Calculated properties

When TiAg6Al5 [Cmmm] (+1.5% biaxial strain in the (001) plane, other dimensions held) is calculated with SOGGA, the density of states within about 0.4 eV of the Fermi level is 0.467 states/eV per atom.
When Zr2TiCo2Si3 [Cmc21] (+2% biaxial strain in the (001) plane) is calculated with BEEF-vdW, the density of states within about 0.4 eV of the Fermi level is 0.817 states/eV per atom.
When triclinic SrLa2Al2Ge4 [#1] (P1-ordered) is calculated with PBEsol, the density of states within about 0.4 eV of the Fermi level is 0.437 states/eV per atom and the energy relative to the Cm order is -8.720 meV/atom.
When tetragonal LaCoNb2O7Br [#123] (under biaxial strain of -1.5% in the (001) plane) is calculated with r2SCAN, the density of states within about 0.4 eV of the Fermi level is 0.236 states/eV per atom, the spin polarisation near the Fermi level is -97.67 %, the largest spin moment on one atom is 2.635 μB, the energy relative to the unstrained cell is 4.532 meV/atom and the mean in-plane stress, positive in tension is -3.143 GPa.
We ran OFR2 on rhombohedral PtAgF6 [#148] (starting from the R-3 structure) and found that its density of states within about 0.4 eV of the Fermi level is 0.720 states/eV per atom.
When trigonal NbTi3Se6Te2 [#156] is calculated with rev-vdW-DF2, the density of states within about 0.4 eV of the Fermi level is 0.695 states/eV per atom.
When tetragonal Cr2Co8In5Ga [#139] is calculated with mBEEF, the density of states within about 0.4 eV of the Fermi level is 0.703 states/eV per atom, the spin polarisation near the Fermi level is -9.37 % and the largest spin moment on one atom is 1.852 μB.
We ran GAM on Sc2CoIn8 [P4/mmm] and found that its density of states within about 0.4 eV of the Fermi level is 0.487 states/eV per atom.
We ran r2SCAN-L on Ga5AlN3As3 [P3m1] and found that its density of states within about 0.4 eV of the Fermi level is 0.068 states/eV per atom.
When orthorhombic Ru6Cd5P [#71] (pressurized to 10 GPa) is calculated with PBEsol, the density of states within about 0.4 eV of the Fermi level is 1.056 states/eV per atom and the largest spin moment on one atom is 0.000 μB.
When MoAu5 [P2/m] (+1.6% biaxial strain in the (001) plane, other dimensions held) is calculated with HISS, the density of states within about 0.4 eV of the Fermi level is 0.281 states/eV per atom and the largest spin moment on one atom is 3.073 μB.
When orthorhombic Nb6Cr5Ni [#71] is calculated with rMS-RPBEl, the density of states within about 0.4 eV of the Fermi level is 0.921 states/eV per atom.
We ran r2SCAN on tetragonal NiNbGe2 [#129] (↑↓↑↓ spin stacking of (100) planes) (remark: doubtful: the average over energy may be far from the value at the Fermi level itself, and can even change the other way) and found that its density of states within about 0.4 eV of the Fermi level is 0.586 states/eV per atom.
We ran r2SCAN on ZrTiNi2Ge2 [Pmn21] (remark: doubtful: the average over energy may be far from the value at the Fermi level itself, and can even change the other way) and found that its density of states within about 0.4 eV of the Fermi level is 0.470 states/eV per atom.
We ran LDA on tetragonal HfWO4 [#129] (under biaxial strain of +1% in the (001) plane) and found that its density of states within about 0.4 eV of the Fermi level is 0.674 states/eV per atom.
We ran optPBE-vdW on orthorhombic FeCoNi14 [#38] and found that its density of states within about 0.4 eV of the Fermi level is 1.415 states/eV per atom, its spin polarisation near the Fermi level is -60.34 % and its largest spin moment on one atom is 2.670 μB.
We ran WC on orthorhombic Au3InSb2 [#63] (uniaxial strain ∥ [100]: +1%) and found that its density of states within about 0.4 eV of the Fermi level is 0.377 states/eV per atom.
When triclinic CuWO4 [P-1] (+2.4% biaxial strain in the (001) plane) is calculated with SCAN, the density of states within about 0.4 eV of the Fermi level is 0.351 states/eV per atom.
When Si2CGe [Cm] (-0.75% biaxial strain in the (001) plane) is calculated with LDA, the density of states within about 0.4 eV of the Fermi level is 0.133 states/eV per atom.
When monoclinic Sb2AsTe [#10] (ordering with P2/m symmetry, 67% of pairs unlike) is calculated with LDA, the density of states within about 0.4 eV of the Fermi level is 0.550 states/eV per atom.
When tetragonal CoPtPdCu [#99] (UUD spin structure) is calculated with r2SCAN, the density of states within about 0.4 eV of the Fermi level is 0.690 states/eV per atom, the spin polarisation near the Fermi level is -13.53 %, the largest spin moment on one atom is 2.180 μB and the energy relative to the parallel start is 105.7 meV per Co atom.
We ran mBEEF on PdNi [Cmcm] (spins alternating (100) planes) and found that its density of states within about 0.4 eV of the Fermi level is 1.287 states/eV per atom and its largest spin moment on one atom is 1.025 μB.
When tetragonal IrAlO4 [#109] (pressurized to 10 GPa) is calculated with vdW-DF-cx, the density of states within about 0.4 eV of the Fermi level is 0.300 states/eV per atom.
When trigonal VCrMo2C2N2 [#164] is calculated with r2SCAN, the density of states within about 0.4 eV of the Fermi level is 0.387 states/eV per atom.
When triclinic C18H10F2N2O4 [#2] (pressurized to 1 GPa) is calculated with r2SCAN+D3(BJ), the density of states within about 0.4 eV of the Fermi level is 0.081 states/eV per atom.
When orthorhombic LaCu2AsP [#65] is calculated with AM05, the density of states within about 0.4 eV of the Fermi level is 0.362 states/eV per atom.
When orthorhombic Ti3VO8 [#71] (under biaxial strain of -0.75% in the (100) plane) is calculated with PBEsol, the density of states within about 0.4 eV of the Fermi level is 0.304 states/eV per atom, the spin polarisation near the Fermi level is 80.26 %, the largest spin moment on one atom is 0.837 μB, the energy relative to the unstrained cell is 1.541 meV/atom and the mean in-plane stress, positive in tension is -2.847 GPa.
When monoclinic Sc6Fe3Zn3BC2 [#12] is calculated with PBEsol, the density of states within about 0.4 eV of the Fermi level is 0.494 states/eV per atom.
When rhombohedral Ca3Ni7SiGe [#160] is calculated with PBEsol, the density of states within about 0.4 eV of the Fermi level is 0.586 states/eV per atom.
When trigonal NbMo3Se7Te [#156] is calculated with LDA, the density of states within about 0.4 eV of the Fermi level is 0.263 states/eV per atom.
When triclinic C12H12Br2Cl2AgN2 [#2] is calculated with r2SCAN+D3(BJ), the density of states within about 0.4 eV of the Fermi level is 0.091 states/eV per atom.
We ran r2SCAN on Sr3Nb2TiO9 [P-3m1] and found that its density of states within about 0.4 eV of the Fermi level is 0.225 states/eV per atom, its shear modulus (Hill average) is 100.8 GPa, its Young's modulus (Hill average) is 256.3 GPa, its elastic constant C11 is 314.8 GPa, its elastic constant C12 is 114.5 GPa and its elastic constant C13 is 130.7 GPa.